Calculated properties

Ni substituting for Rh at the Σ3 (111)[1-10] symmetric tilt grain boundary in RhAl with the CsCl structure, area per solute atom of 0.61 nm² by r2SCAN meta-GGA (remark: not checked against measurements) => impurity segregation energy at the most favourable site with respect to a substitutional lattice site in bulk RhAl (negative = exothermic) -0.20 eV